Simulation summary

HISS gives a (010) slab of K2CdO2 [Pbcn, #60] (12.3 Å thick film) a theoretical smallest direct gap of 2.753 eV.
vdW-DF-C09 gives Ti5Co3 [P6_3/mcm, #193] a density of states within about 0.4 eV of the Fermi level of 1.164 states/eV per atom.
DFT-PBEsol predicts that Fe5PtPd4 [P4/mmm, #123] has a volume of 13 Å³ per atom.
DFT-HSE06 predicts that the (010) surface of TlHfSe2Cl [P21/m] (11.3 Å film) has a theoretical band gap of 2.4 eV.
DFT-r2SCAN gives HfPt2Ni [P4/mmm] a lattice constant a of 3.936 Å and a lattice constant c of 3.881 Å.
DFT-PBEsol gives W3TeO12 [R-3, #148] (remark: doubtful: two programs disagree under PBEsol) a volume of 13 Å³ per atom.
DFT-PBEsol predicts that a Mg_{Zr} center (6-fold site) in hexagonal zirconium(II) oxide (1/18 substitution) has a substitution energy of 1.3 eV.
HISS predicts that YRh2Sn [P6_3/mmc, #194] has a density of states within about 0.4 eV of the Fermi level of 0.483 states/eV per atom.
vdW-DF2 predicts that Rb2GeClIBr2 [Immm] has a hole mass (harmonic mean over directions) of 0.215 m_e.
PET-OMat-S (machine-learned potential) gives a (001) slab of Ba2Pb [Pnma, #62] (15.9 Å thick film) a surface energy of 0.5 J/m².
DFT-r2SCAN gives a Ca_{Ho} center in HoBi2O4Cl [P4/mmm, #123] (1/4 substitution) (remark: doubtful: the cell isn't fully relaxed) a net spin moment of the cell of 11.93 μB and a largest spin moment on one atom of 4.023 μB.
DFT-PBEsol gives Co4PdNi [P3m1, #156] a density of states within about 0.2 eV of the Fermi level of 0.873 states/eV per atom, a spin polarisation near the Fermi level of -61.26 %, a shear modulus (Hill average) of 101.4 GPa, a Young's modulus (Hill average) of 265.3 GPa, an elastic constant C11 of 387.9 GPa and an elastic constant C12 of 175.5 GPa.
DFT-HSE06 predicts that Ag2CdSnTeS2Se [Cm, #8] has a median energy of the optical transitions of 5.529 eV and an energy of mixing from Ag2CdSnS3Se and Ag2CdSnTe3Se in the Cm structure of 15.76 meV/atom.
DFT-r2SCAN predicts that Cl substituting for O in Y2BiO2 [I4/mmm] (1 in 10) has a substitution energy of 4.2 eV.
HSEsol gives a neutral Al_{Ti} center (site 1 of 2) in Al4Ti3C6 [R-3m, #166] (calculated in a cell of 52 atoms) a density of states within about 0.4 eV of the Fermi level of 0.123 states/eV per atom.
DFT (LDA) gives a (010) slab of Ru3GaAl2 [Cmmm, #65] (6.3 Å thick film) a work function of 5.0 eV.
r2SCAN+D4 gives Cs3Rb2AuBi2 [R-3m, #166] a volume of 45 Å³ per atom.
DFT-r2SCAN gives a Fe_{Ga} center (next to 1 As and 3 Sb) in ordered GaAs0.5Sb0.5 [Pmn2_1, #31] (1/16 substitution) a lattice constant a of 4.150 Å, a lattice constant b of 8.364 Å, a lattice constant c of 5.899 Å, a mean distance from the doped site to its 4 nearest neighbours of 2.551 Å and a change in volume per atom of -0.236 %.
DFT-HSE06 gives a neutral In_{i} center in In3Ga4As7 [R3, #146] (28 atoms per supercell, pure elements as reference) (remark: doubtful: it includes the strain energy of another functional's geometry) a defect formation energy of 3.4 eV.
DFT-r2SCAN gives an Ag_{Ni} center in VNiP [P-62m, #189] (1/9 substitution) a lattice constant a of 5.875 Å, a lattice constant c of 3.563 Å, a mean distance from the doped site to its 12 nearest neighbours of 2.614 Å and a change in volume per atom of 2.862 %.
SCAN+rVV10 gives a (010) slab of BeCdSe2 [Pmc2_1, #26] (13.9 Å thick film) a theoretical band gap of 2.1 eV.
DFT-HSE06 predicts that the (100) surface of La3GeS2 [Immm] (8.5 Å film) has a work function of 2.7 eV.
r2SCAN+D3(BJ) gives a sheet of In3GaTe2Se2 [Pm, #6] (2-layer) (remark: doubtful) an electron affinity of 4.4 eV.
HSE06+D3 gives a sheet of Sn2Mo2S5Se3 [Cm, #8] (2-layer) a theoretical band gap of 0.7 eV.
r2SCAN+rVV10 gives a Hg_{Al} center (site 6 of 6) in ordered AlP0.875As0.125 [Amm2, #38] (1/16 substitution) a substitution energy of 2.7 eV.
DFT-r2SCAN gives a neutral Fe interstitial in alpha-FeMoO4 [C2/m] (24-atom cell) (remark: doubtful) a largest shift of a host atom of 0.462 Å.
DFT-PBEsol predicts that the (11-20) surface of IrRhCoCu [P3m1] (7.9 Å film) has a work function of 4.6 eV.
vdW-DF-cx predicts that the (0001) surface of Rh3In4 [R-3m] (7.2 Å film) has a work function of 4.3 eV.
DFT-HSE06 gives a (100) slab of BaSiTe3 [P-1, #2] (5.6 Å thick film) (remark: doubtful: it includes the strain energy of another functional's geometry) a surface energy of 0.1 J/m².
DFT-HSE06 predicts that ordered CdS0.8Se0.2 [R-3m, #166] has a theoretical widest gap near the Fermi level of 0.699 eV and a theoretical gap between filled and empty levels of 0.699 eV.
DFT-PBEsol gives a (100) slab of Mg5La2Sc [I4/mmm, #139] (10.0 Å thick film) (remark: doubtful: the cells may differ in a second way, such as a distortion that only some of them made, so their differences needn't come from the stated change) a surface energy of 0.9 J/m².
DFT-r2SCAN gives a neutral Pt_{i} center in Ba2IrPt3Ge4 [P-4m2, #115] (calculated in a cell of 30 atoms) a largest shift of a host atom of 0.673 Å.